Calculated properties

AlN (F-43m), tensile loading in the [100] direction, uniaxial stress state | r²SCAN (remark: past the first instability in r2SCAN) | lateral strain in the [010] direction at 37.5% elongation: -4.1 % | lateral strain in the [010] direction at 40% elongation: -3.9 % | lateral strain in the [010] direction at 42.5% elongation: -3.8 % | lateral strain in the [010] direction at 45% elongation: -3.6 % | lateral strain in the [010] direction at 47.5% elongation: -3.4 % | lateral strain in the [010] direction at 50% elongation: -3.3 %
W (Im-3m), ordered alloy formed by replacing 1 out of every 16 W atoms with Cu, neutral W15Cu supercell, space group Pm-3m, uniaxial tension along [100], transverse stresses relaxed | r²SCAN | lateral strain in the [010] direction at 1% elongation: -0.3 % | lateral strain in the [010] direction at 2.5% elongation: -0.7 % | lateral strain in the [010] direction at 5% elongation: -1.4 % | lateral strain in the [010] direction at 7.5% elongation: -2.2 % | lateral strain in the [010] direction at 10% elongation: -3.0 % | lateral strain in the [010] direction at 12.5% elongation: -3.9 %